According to r2SCAN+rVV10, C4H8CdO6 (P2_1/c) has a m*e (∥ layers) of 0.89 m_0, an electron DOS mass mde of 0.89 m_0, a NC (300 K) of 2.1e+19 cm⁻³, an energy difference between the first and second conduction bands of 0.19 eV, a hole mass of 3.6 m_0 and an in-plane hole mass of 2.5 m_0.
According to r2SCAN+rVV10, AlOSTl (Pca2_1) has a m*e (∥ layers) of 0.41 m_0, an electron DOS mass mde of 1.8 m_0, a NC (300 K) of 5.9e+19 cm⁻³, an energy difference between the first and second conduction bands of 0.74 eV, a hole mass of 0.96 m_0 and an in-plane hole mass of 0.65 m_0.
At the r2SCAN+rVV10 level, F5GeHg (P-1) shows a m*e (∥ layers) of 0.89 m_0, an electron DOS mass mde of 1.1 m_0, a NC (300 K) of 3e+19 cm⁻³, an energy difference between the first and second conduction bands of 2.68 eV, a hole mass of 4.4 m_0 and an in-plane hole mass of 6.0 m_0.
According to r2SCAN+rVV10, NbTeSeI2 (C2/m) has a m*e (∥ layers) of 0.82 m_0, an electron DOS mass mde of 1.0 m_0, a NC (300 K) of 2.5e+19 cm⁻³, an energy difference between the first and second conduction bands of 0.81 eV, a hole mass of 1.7 m_0 and an in-plane hole mass of 1.9 m_0.
At the r2SCAN+rVV10 level, TlOH (P21) shows a m*e (∥ layers) of 0.32 m_0, an electron DOS mass mde of 0.92 m_0, a NC (300 K) of 2.2e+19 cm⁻³, an energy difference between the first and second conduction bands of 0.00 eV, a hole mass of 0.57 m_0 and an in-plane hole mass of 0.50 m_0.
According to r2SCAN+rVV10, Cl2MnN2 (C2/m) has a m*e (∥ layers) of 4.4 m_0, an electron DOS mass mde of 13 m_0, a NC (300 K) of 1.2e+21 cm⁻³, an energy of the next same-spin conduction band above the lowest conduction band of 0.00 eV, a hole mass of 3.8 m_0 and an in-plane hole mass of 2.6 m_0.
According to r2SCAN+rVV10, BrI2LaNPu (C2/m) has a m*e (∥ layers) of 30 m_0, an electron DOS mass mde of 15 m_0, a NC (300 K) of 1.4e+21 cm⁻³, an energy of the next same-spin conduction band above the lowest conduction band of 0.00 eV, a hole mass of 18 m_0 and an in-plane hole mass of 12 m_0.
According to r2SCAN+rVV10, Ge2P2S6 (Pc) has a m*e (∥ layers) of 0.70 m_0, an electron DOS mass mde of 1.4 m_0, a NC (300 K) of 4.1e+19 cm⁻³, an energy difference between the first and second conduction bands of 0.25 eV, a hole mass of 1.7 m_0 and an in-plane hole mass of 1.7 m_0.
At the r2SCAN+rVV10 level, O8PtS2 (P2_1/c) shows a m*e (∥ layers) of 13 m_0, an electron DOS mass mde of 8.9 m_0, a NC (300 K) of 6.7e+20 cm⁻³, an energy of the next same-spin conduction band above the lowest conduction band of 0.00 eV, an exchange splitting between the conduction band minima of the two spin channels of 1.86 eV and a hole mass of 7.2 m_0.
At the r2SCAN+rVV10 level, C16H12CoN2O6 (P2_1/c) shows a m*e (∥ layers) of 6.2 m_0, an electron DOS mass mde of 3.1 m_0, a NC (300 K) of 1.4e+20 cm⁻³, an energy of the next same-spin conduction band above the lowest conduction band of 0.01 eV, an exchange splitting between the conduction band minima of the two spin channels of 0.24 eV and a hole mass of 13 m_0.
At the r2SCAN+rVV10 level, C8H20I4N2O2Pb (C2/c) shows a m*e (∥ layers) of 0.28 m_0, an electron DOS mass mde of 1.4 m_0, a NC (300 K) of 4.2e+19 cm⁻³, an energy difference between the first and second conduction bands of 0.00 eV, a hole mass of 0.40 m_0 and an in-plane hole mass of 0.26 m_0.
At the r2SCAN+U level, CoF4Sn (C2) shows a m*e (∥ layers) of 1.3 m_0, an electron DOS mass mde of 3.1 m_0, a NC (300 K) of 1.4e+20 cm⁻³, an energy of the next same-spin conduction band above the lowest conduction band of 0.11 eV, an exchange splitting between the conduction band minima of the two spin channels of 0.04 eV and a hole mass of 5.0 m_0.
At the r2SCAN+rVV10 level, α-ZrNI (Pmmn) shows a m*e (∥ layers) of 0.31 m_0, an electron DOS mass mde of 1.2 m_0, a NC (300 K) of 3.5e+19 cm⁻³, an energy difference between the first and second conduction bands of 1.66 eV, a hole mass of 0.45 m_0 and an in-plane hole mass of 0.34 m_0.
According to r2SCAN+rVV10, Au2S3Si (Pnnm) has a m*e (∥ layers) of 0.82 m_0, an electron DOS mass mde of 1.2 m_0, a NC (300 K) of 3.1e+19 cm⁻³, an energy difference between the first and second conduction bands of 0.31 eV, a hole mass of 0.78 m_0 and an in-plane hole mass of 0.84 m_0.
At the r2SCAN+rVV10 level, PtSe4Sn (P2/m) shows a m*e (∥ layers) of 0.77 m_0, an electron DOS mass mde of 2.0 m_0, a NC (300 K) of 7.3e+19 cm⁻³, an energy difference between the first and second conduction bands of 0.37 eV, a hole mass of 0.46 m_0 and an in-plane hole mass of 1.3 m_0.
According to r2SCAN+rVV10, ClHIK (Pm) has a m*e (∥ layers) of 0.48 m_0, an electron DOS mass mde of 0.44 m_0, a NC (300 K) of 7.2e+18 cm⁻³, an energy difference between the first and second conduction bands of 1.06 eV, a hole mass of 1.6 m_0 and an in-plane hole mass of 1.1 m_0.
According to r2SCAN+rVV10, BaFSbSe2 (P-1) has a m*e (∥ layers) of 0.35 m_0, an electron DOS mass mde of 1.1 m_0, a NC (300 K) of 2.7e+19 cm⁻³, an energy difference between the first and second conduction bands of 0.32 eV, a hole mass of 3.1 m_0 and an in-plane hole mass of 2.2 m_0.
At the r2SCAN+rVV10 level, OSn (Pmn2_1) shows a m*e (∥ layers) of 0.32 m_0, an electron DOS mass mde of 0.68 m_0, a NC (300 K) of 1.4e+19 cm⁻³, an energy difference between the first and second conduction bands of 1.33 eV, a hole mass of 0.81 m_0 and an in-plane hole mass of 1.3 m_0.
According to r2SCAN+rVV10, Cl6CuPu (C2/m) has a m*e (∥ layers) of 4.8 m_0, an electron DOS mass mde of 8.2 m_0, a NC (300 K) of 5.9e+20 cm⁻³, an energy of the next same-spin conduction band above the lowest conduction band of 0.03 eV, an exchange splitting between the conduction band minima of the two spin channels of 1.42 eV and a hole mass of 2.1 m_0.
According to r2SCAN+rVV10, CaI4Yb (C2/m) has a m*e (∥ layers) of 0.48 m_0, an electron DOS mass mde of 2.0 m_0, a NC (300 K) of 6.9e+19 cm⁻³, an energy difference between the first and second conduction bands of 0.03 eV, a density of states effective mass of holes of 38 m_0 and an effective density of states at the valence band edge at 300 K of 5.9e+21 cm⁻³.
According to r2SCAN+rVV10, AgCl6Sn (C2/m) has a m*e (∥ layers) of 6.5 m_0, an electron DOS mass mde of 11 m_0, a NC (300 K) of 8.8e+20 cm⁻³, an energy of the next same-spin conduction band above the lowest conduction band of 2.11 eV, a hole mass of 7.5 m_0 and an in-plane hole mass of 8.5 m_0.
According to r2SCAN+rVV10, O3PdSe (P2_1/m) has a m*e (∥ layers) of 2.2 m_0, an electron DOS mass mde of 5.0 m_0, a NC (300 K) of 2.8e+20 cm⁻³, an energy difference between the first and second conduction bands of 0.00 eV, a hole mass of 2.2 m_0 and an in-plane hole mass of 1.7 m_0.
According to r2SCAN+rVV10, In2Te3 (C2/m) has a m*e (∥ layers) of 0.24 m_0, an electron DOS mass mde of 1.3 m_0, a NC (300 K) of 3.8e+19 cm⁻³, an energy difference between the first and second conduction bands of 0.05 eV, a hole mass of 0.52 m_0 and an in-plane hole mass of 0.41 m_0. In the lab, In2Te3 (α, F-43m) shows a hole mass of 1.23 m_e.
According to r2SCAN+rVV10, Sn3Se2Cl2 (C2/m) has a m*e (∥ layers) of 0.24 m_0, an electron DOS mass mde of 0.25 m_0, a NC (300 K) of 3.1e+18 cm⁻³, an energy difference between the first and second conduction bands of 1.21 eV, a hole mass of 0.29 m_0 and an in-plane hole mass of 0.21 m_0.
According to r2SCAN+rVV10, GaSe (C2/m) has a m*e (∥ layers) of 0.21 m_0, an electron DOS mass mde of 0.25 m_0, a NC (300 K) of 3.1e+18 cm⁻³, an energy difference between the first and second conduction bands of 0.42 eV, a hole mass of 0.81 m_0 and an in-plane hole mass of 1.5 m_0. In experiments on GaSe (phase not stated), the hole mass is 0.5 m_e (density-of-states, approximate value, p-type, Hall constant).
At the r2SCAN+rVV10 level, ClGaS (Pmn2_1) shows a m*e (∥ layers) of 0.36 m_0, an electron DOS mass mde of 0.44 m_0, a NC (300 K) of 7.4e+18 cm⁻³, an energy difference between the first and second conduction bands of 0.35 eV, a hole mass of 1.9 m_0 and an in-plane hole mass of 1.3 m_0.
According to r2SCAN+rVV10, KBiSnS3 (P21/m) has a m*e (∥ layers) of 0.41 m_0, an electron DOS mass mde of 0.89 m_0, a NC (300 K) of 2.1e+19 cm⁻³, an energy difference between the first and second conduction bands of 0.72 eV, a hole mass of 1.5 m_0 and an in-plane hole mass of 2.7 m_0.
At the r2SCAN+rVV10 level, C14H10Cl2Cu2N4 (P21/c) shows a m*e (∥ layers) of 2.0 m_0, an electron DOS mass mde of 3.4 m_0, a NC (300 K) of 1.6e+20 cm⁻³, an energy difference between the first and second conduction bands of 0.00 eV, a hole mass of 38 m_0 and an in-plane hole mass of 29 m_0.
At the r2SCAN+rVV10 level, Br7Li (P-1) shows a m*e (∥ layers) of 0.20 m_0, an electron DOS mass mde of 3.3 m_0, a NC (300 K) of 1.5e+20 cm⁻³, an energy difference between the first and second conduction bands of 0.00 eV, a hole mass of 5.5 m_0 and an in-plane hole mass of 13 m_0.
According to r2SCAN+rVV10, Li2Mg[B6O7(OH)6]2·2H2O (P-1) has a m*e (∥ layers) of 0.59 m_0, an electron DOS mass mde of 0.59 m_0, a NC (300 K) of 1.1e+19 cm⁻³, an energy difference between the first and second conduction bands of 1.60 eV, a hole mass of 27 m_0 and an in-plane hole mass of 23 m_0.
According to r2SCAN+rVV10, P2PtS6 (C2) has a m*e (∥ layers) of 0.90 m_0, an electron DOS mass mde of 1.9 m_0, a NC (300 K) of 6.4e+19 cm⁻³, an energy difference between the first and second conduction bands of 0.34 eV, a hole mass of 1.7 m_0 and an in-plane hole mass of 1.4 m_0.
According to r2SCAN+rVV10, Zn2(BO3)(OH)·H2O (P1) has a m*e (∥ layers) of 0.49 m_0, an electron DOS mass mde of 0.49 m_0, a NC (300 K) of 8.7e+18 cm⁻³, an energy difference between the first and second conduction bands of 3.82 eV, a hole mass of 2.1 m_0 and an in-plane hole mass of 1.4 m_0.